Task: estimate the r²SCAN result for a (100)-oriented surface of HfSe2SnTe2 in C2/m, #12 (18.6 Å film).
Answer: WF 5.38 eV